First-principles data

- dicobalt hexacarbonyl tert-butylacetylene adsorbed on bare Cu2O(111), coverage 0.81 × 10¹⁴ cm⁻², molecular state: r²SCAN+rVV10 (remark: partly dissociated, with a bond stretched by over 18%; the surface is metastable, as it has a lower form; a bond of the surface opens) largest change in carbon-oxygen bond length on adsorption 0.086 Å